With DD-PBE0, we obtain for interstitial hydrogen in amorphous indium tin oxide (In:Sn = 9:1) (153-atom supercell, sample 3, E_F at the CBM, referenced to ½H2) (remark: a learned potential made the glass; not checked against measurements; includes a lasting rearrangement of the glass) a formation energy E_f at the most favorable site for OH with two neighboring trapped electrons at charge -1 of 0.47 eV.